First-principles data

[r²SCAN] Ti₄O (Pmmm, No. 47): mean ε2 over 800–2500 nm (interband only, no Drude term) = 34
[r2SCAN shifted to the HSE06 gap] ReRb₂O₂F₄ (Cmc2₁, No. 36): theoretical excess of the optical onset over the energy gap = 0.00 eV, photon energy at which the direct absorption coefficient reaches 10 μm⁻¹ = 6.02 eV, direct optical absorption coefficient α at λ = 589 nm = 0.00 per μm, maximum theoretical PV efficiency for a 0.5-micrometer-thick absorber (direct absorption only) = 6.2 %
[r²SCAN] InNb₂Ti₃ (P4/mmm, No. 123): ρλ product along the least favorable axis = 43.5 ×10⁻¹⁶ Ω m²
[r²SCAN] Ca6Zn5Ga (Cmmm): elastic stiffness C11 = 78.3 GPa, elastic stiffness C12 = 7.5 GPa, elastic stiffness C13 = 26.5 GPa, elastic stiffness C22 = 77.3 GPa, elastic stiffness C23 = 27.4 GPa, elastic stiffness C33 = 59.6 GPa